Calculated properties

Formula & Method & Remark & Result \\
\hline
P63/mmc Os(0001) on C2/c Nb2O5(100) & r2SCAN+rVV10 with HSE06 band edges & this method failed a lab check: a barrier's change between two metals on one substrate & electron barrier height 1.08 eV; hole barrier height 3.03 eV \\
P-1 HfZrO4(101) [baddeleyite (-101)]/Pnna BiTaO4(110) & r2SCAN+rVV10 & - & interface separation energy 1.65 J/m²; minimum distance across the interface d_min 2.01 angstrom; interfacial dipole -0.03 eV \\
Fm-3m PbSe(111) on P63/mmc BN(0001) & r2SCAN+rVV10 with HSE06 band edges & - & VBO (film relative to the substrate) 2.78 eV \\
F-43m InSb(110)/Fd-3m Mg2GeO4(110) & r2SCAN+rVV10 with HSE06 band edges & - & VBO (film relative to the substrate) 3.73 eV; CBO (film relative to the substrate) -1.44 eV \\
monolayer MoSe2 on W(111) & r2SCAN+rVV10 with HSE06 band edges & this method failed a lab check: a barrier's change between two contacts, against spectra & electron barrier height 0.734 eV; hole barrier height 1.071 eV \\
TaC(100)/monolayer GaSe junction & r2SCAN+rVV10 & - & unrelaxed separation energy per unit area 0.644 J/m²; interface distance d 2.921 angstrom; contact work function 3.669 eV; vacuum level with the sheet relative to that without it 0.079 eV \\
F-43m BeTe(110)/I-42d CuInSe2(110) & r2SCAN+rVV10 & - & interface separation work (W_sep) 1.14 J/m²; closest atomic contact across the interface 2.21 angstrom; interfacial dipole -0.01 eV \\
ZrRu on AlGaN2(0001) & r2SCAN with HSE06 band edges & this method failed its lab check & electron barrier height 1.05 eV; hole barrier height 3.14 eV \\